DFT results

rhombohedral La2PdTe (R-3m) | PET-OMat-S (machine-learned potential) | elastic constant C44 17.20 GPa | Poisson's ratio (Hill average) 0.350 | longitudinal speed of sound in a polycrystal 3.253 km/s | transverse speed of sound in a polycrystal 1.561 km/s | elastic Debye temperature 165.4 K
TaNb3 (Cmcm) | r2SCAN+SOC | density of states within about 0.2 eV of the Fermi level 1.430 states/eV per atom
rhombohedral Na3LuF6 (R3) | DFT-PBEsol | energy of formation -3.25 eV per atom
tetragonal RuPt3Cu2Al6 (I4mm) | TM (remark: doubtful: the cell and its end members may not have kept one structure) | energy of mixing from Ru2CuAl3 and Pt2CuAl3 in the P4/mmm structure -15.38 meV/atom